* (100)-oriented TaHfSi surface (P4/nmm, No. 129), 5.7 Å thin film: r²SCAN+SOC electronic density of states near the Fermi level (within about 0.2 eV) 0.927 states/eV per atom
* (110)-oriented OsTaSb surface (F-43m, No. 216), 8.7 Å thin film: HSEsol valence band maximum below the vacuum level 4.54 eV
* (10-10)-oriented Ru2Y surface (P6_3/mmc, No. 194), 4.5 Å thin film: HSE06 hybrid DFT WF 3.02 eV
* Ca4MgTe5 (R-3m), neutral Te vacancy (site 1 of 3), 30-atom cell, from the pure elements: TM defect formation energy 4.10 eV